Computed values

Formula	Symmetry	Functional	Remark	ΔE relative to I-4m2 [meV/atom]
GaPb	#166	PBE	doubtful	-67.79
SnGe	P63/mmc	PBE+D3(BJ)	doubtful: it includes the strain energy of another functional's geometry	48.05
SiIn	P63mc	r2SCAN+D3(BJ)	doubtful: it includes the strain energy of another functional's geometry	30.87
PbSi	#216	RPBE	doubtful: it includes the strain energy of another functional's geometry	-182.8
ordered Hf0.5Zr0.5O2	#14	LDA	-	10.50
PbGe	#194	PBE	doubtful: it includes the strain energy of another functional's geometry	17.40
alpha-cristobalite GeO2	-	LDA	-	-19.23
SnSi2	#191	PW91	doubtful: it includes the strain energy of another functional's geometry	308.4